Calculated properties

Crystal, Symmetry, Case, Theory, Remark, Result
sinoite (disilicon dinitride oxide), -, F_O, PBE0, -, transition level ε(−/+) measured from the VBM 4.27 eV
alpha-trimagnesium dinitride, -, "Si_N, site 8a at 0 0 0", DD-RSH-CAM, further charges may be stable, transition level ε(0/3+) measured from the VBM 2.16 eV; transition level ε(0/3+) measured down from the CBM 1.19 eV; transition level ε(−/0) measured from the VBM 2.50 eV; transition level ε(−/0) measured down from the CBM 0.85 eV
ordered ZnSe0.25S0.75, P-43m, Se_Zn, DD-RSH-CAM, -, transition level ε(+/2+) measured from the VBM 0.70 eV; transition level ε(+/2+) measured down from the CBM 3.04 eV; transition level ε(0/+) measured from the VBM 1.08 eV; transition level ε(0/+) measured down from the CBM 2.66 eV; transition level ε(−/0) measured from the VBM 2.53 eV; transition level ε(−/0) measured down from the CBM 1.21 eV
AgBiP2S6, P-1, "Br_S, site 2i at 0.18 0.82 0.08", HSE06, -, transition level ε(−/+) measured from the VBM 1.58 eV; transition level ε(−/+) measured down from the CBM 0.34 eV
YGaS3, Ama2, S_Ga, HSE06, further charges may be stable, transition level ε(2−/−) measured from the VBM 2.53 eV; transition level ε(2−/−) measured down from the CBM 0.32 eV; transition level ε(3−/2−) measured from the VBM 2.81 eV; transition level ε(3−/2−) measured down from the CBM 0.03 eV
La3CuSnSe7, P63, V_Cu, DD-RSH-CAM, further charges may be stable, transition level ε(−/+) measured from the VBM 0.37 eV; transition level ε(−/+) measured down from the CBM 2.07 eV
TiSnO3, P21/m, "F_O, site 2e at 0.81 0.25 0.33", HSE06, -, transition level ε(0/+) measured from the VBM 2.22 eV; transition level ε(0/+) measured down from the CBM 0.86 eV
clinoenstatite (magnesium metasilicate), -, "Si_Mg, site 4e at 0.24 0.01 0.46", r2SCAN with HSE06 band edges, further charges may be stable, transition level ε(+/2+) measured from the VBM 3.99 eV; transition level ε(+/2+) measured down from the CBM 2.73 eV; transition level ε(0/+) measured from the VBM 4.53 eV; transition level ε(0/+) measured down from the CBM 2.19 eV
PNF2, Cmc21, V_N, DD-RSH-CAM, -, transition level ε(0/+) measured from the VBM 5.37 eV; transition level ε(0/+) measured down from the CBM 5.27 eV; transition level ε(−/0) measured from the VBM 5.78 eV; transition level ε(−/0) measured down from the CBM 4.86 eV
neodymium sulfate hydroxide, P21/c, V_H, r2SCAN with HSE06 band edges, 4f levels left out, transition level ε(0/+) measured from the VBM 1.25 eV; transition level ε(0/+) measured down from the CBM 6.13 eV; transition level ε(−/0) measured from the VBM 2.35 eV; transition level ε(−/0) measured down from the CBM 5.04 eV
calcium nitride fluoride, Fd-3m, Gd_Ca, r2SCAN with HSE06 band edges, 4f levels left out, transition level ε(0/+) measured from the VBM 1.96 eV; transition level ε(0/+) measured down from the CBM 1.04 eV; transition level ε(−/0) measured from the VBM 2.46 eV; transition level ε(−/0) measured down from the CBM 0.53 eV
octalithium plumbate, R-3, Cr_Li, DD-RSH-CAM, further charges may be stable, transition level ε(−/+) measured from the VBM 4.24 eV; transition level ε(−/+) measured down from the CBM 1.62 eV; transition level ε(3−/−) measured from the VBM 5.09 eV; transition level ε(3−/−) measured down from the CBM 0.77 eV